crystal	space group	case	functional	remark	result
B4P2AsSb	Pmm2	-1% uniaxial strain along [001]	DFT-r2SCAN	-	unit-cell edge length a 3.374 Å; lattice constant b 6.759 Å; lattice parameter c 4.746 Å; volumetric mass density 4.631 g/cm3; average nearest-neighbor distance 2.027 Å; shortest P–X distance (X in the first shell) 1.990 Å
ordered Ca0.5Ba0.5Hf0.5Zr0.5O3	Pm, monoclinic	+1% [100] uniaxial strain	DFT-r2SCAN	doubtful	direction-averaged hole mass m_h (harmonic mean) 2.086 mₑ
ZnCr2Se4	Fd-3m, cubic	-0.8% [111] uniaxial strain	SevenNet-0 (machine-learned potential)	-	volume per atom 21.3 Å^3/atom
SnPbSeTe	P4/mmm, tetragonal	-	PET-OMAD-S (machine-learned potential)	-	volume per atom 30.0 Å^3/atom
Mg2Cd4S5Se	P3m1, trigonal	-	DFT-PBE	-	direction-averaged hole mass m_h (harmonic mean) 0.491 mₑ
MnIn2TiO6	P-6m2, hexagonal	cell parameters taken from CoIn2TiO6	DFT (LDA)	-	average nearest-neighbor distance 1.958 Å; avg. NN distance at the Mn site (5 neighbors) 1.903 Å
B2NAs	P-6m2, hexagonal	-	DFT (LDA)	doubtful: the cell is unstable against strain in DFT	Voigt–Reuss–Hill shear modulus 17.74 GPa; Hill-averaged Young's modulus 50.05 GPa; C11 322.5 GPa; C12 317.6 GPa; C13 2.79 GPa; C33 44.17 GPa
ordered Mg0.5Zn0.5Cl2	-	2D sheet	DFT-PBE	-	calculated bandgap 4.51 eV